{"compound": "Sr2Ni3GaGe4", "space_group": "P-4m2", "method": "r2SCAN", "spectral width of the indefinite-permittivity range [eV]": 0.00, "mean ε2 over 800–2500 nm (interband only, no Drude term)": 31}
{"compound": "Mg4PtZn2", "space_group": "R-3m", "method": "r2SCAN", "spectral width of the indefinite-permittivity range [eV]": 0.00, "mean ε2 over 800–2500 nm (interband only, no Drude term)": 41}
{"compound": "Sc3Pt2Ga", "space_group": "P4/mmm, tetragonal", "method": "r2SCAN", "spectral width of the indefinite-permittivity range [eV]": 0.00, "mean ε2 over 800–2500 nm (interband only, no Drude term)": 36}
{"compound": "Y3Ni2Ga4", "space_group": "C2/m, monoclinic", "method": "r2SCAN", "spectral width of the indefinite-permittivity range [eV]": 0.00, "mean ε2 over 800–2500 nm (interband only, no Drude term)": 42}
{"compound": "LaPdBN", "space_group": "P4/nmm", "method": "r2SCAN", "spectral width of the indefinite-permittivity range [eV]": 0.00, "mean ε2 over 800–2500 nm (interband only, no Drude term)": 15}
{"compound": "SrNi2Al9", "space_group": "P6/mmm, hexagonal", "method": "r2SCAN", "spectral width of the indefinite-permittivity range [eV]": 0.00, "mean ε2 over 800–2500 nm (interband only, no Drude term)": 31}
{"compound": "Sc5Ni4Ru", "space_group": "P4/mmm, tetragonal", "method": "r2SCAN", "spectral width of the indefinite-permittivity range [eV]": 0.00, "mean ε2 over 800–2500 nm (interband only, no Drude term)": 27}
{"compound": "BaMg3Pd2", "space_group": "Cmcm, orthorhombic", "method": "r2SCAN", "spectral width of the indefinite-permittivity range [eV]": 0.00, "mean ε2 over 800–2500 nm (interband only, no Drude term)": 45}
{"compound": "CaCu2Zn2", "space_group": "I4/mmm, tetragonal", "method": "r2SCAN", "spectral width of the indefinite-permittivity range [eV]": 0.00, "mean ε2 over 800–2500 nm (interband only, no Drude term)": 38}
{"compound": "AgAu5", "space_group": "P-62m", "method": "r2SCAN", "spectral width of the indefinite-permittivity range [eV]": 0.00, "mean ε2 over 800–2500 nm (interband only, no Drude term)": 8.3}
{"compound": "Ni3PtZn4", "space_group": "Pmmm, orthorhombic", "method": "r2SCAN", "spectral width of the indefinite-permittivity range [eV]": 0.00, "mean ε2 over 800–2500 nm (interband only, no Drude term)": 20}
{"compound": "Ca4MgIn", "space_group": "C2/m, monoclinic", "method": "r2SCAN", "spectral width of the indefinite-permittivity range [eV]": 0.00, "mean ε2 over 800–2500 nm (interband only, no Drude term)": 34}